Simulation summary

Within PET-MAD-S 1.6 (machine-learned potential), Na2YBiTe3Se in #6 is found to have a formation energy of -1.19 eV per atom.